We ran LDA on r²SCAN+rVV10 geometries on a free-standing (111) film of 8 cation layers cut from non-polar orthorhombic (Pbcn) ZrO2 (indexed on a 5.0 × 5.6 × 5.2 Å cell, bare) (remark: not checked against measurements) and found that its energy of the crystal that it was cut from relative to the bulk monoclinic (P21/c) phase is 198.1 meV per cation. We ran r²SCAN+rVV10 on a freestanding (001)-oriented tetragonal HfO$_{2}$ (P42/nmc) thin film with a thickness of 2 cation layers (indexed to lattice parameters 3.6, 3.6 and 5.2 Å, clean slab with relaxed in-plane lattice vectors, no symmetry breaking allowed, areas of the bulk-truncated slab) (remark: not checked against measurements) and found that its energy of the crystal that it was cut from relative to the bulk monoclinic (P21/c) phase is 127.8 meV per cation. We ran one-shot HSE06 on r²SCAN+rVV10 orbitals and geometries on a freestanding (112)-oriented tetragonal Hf$_{0.5}$Zr$_{0.5}$O$_{2}$ (P42/nmc) thin film with a thickness of 8 cation layers (bare 2×1 slab, Hf and Zr on alternating cation planes, indices based on a 3.6 × 3.6 × 5.2 Å unit cell) (remark: not checked against measurements) and found that its energy of the crystal that it was cut from relative to the bulk monoclinic (P21/c) phase is 125.9 meV per cation.